According to GGA-PBEsol, a 5-atom Mn cluster on bare TiN(111), ending in Ti (lowest flat-lying form) (remark: the slab's magnetism may be an artefact) has a d$_{min}$(Mn-Mn) in the cluster of 2.28 Å, a shortest interatomic distance to Ti in the surface of 2.40 Å, a Q$_{Bader}$ of the cluster of -1.99 e, a total Hirshfeld spin moment of the cluster of 13.1 μB and a cluster–substrate binding energy excluding the relaxation of the detached cluster (positive = bound) of 12.62 eV.